Crystal; Symmetry; Theory; Result
C9H4ClNO4; P21/c; r2SCAN+rVV10; "avg. Bader charge (C) 0.29 e; avg. Bader charge (H) 0.10 e; avg. Bader charge (O) -0.82 e; avg. Bader charge (N) 0.40 e; avg. Bader charge (Cl) -0.12 e"
In3Pd2; P-3m1; r²SCAN; "unscreened plasma energy of the conduction electrons 5.81 eV; smallest eigenvalue of the unscreened plasma frequency tensor 4.90 eV; lowest volume plasmon energy Ep 12.09 eV; quasi-static Q_LSPR (−ε1/ε2) at 633 nm 0.16; total solar absorptance of an opaque surface 39 %; T_vis of a 10 nm film 23 %"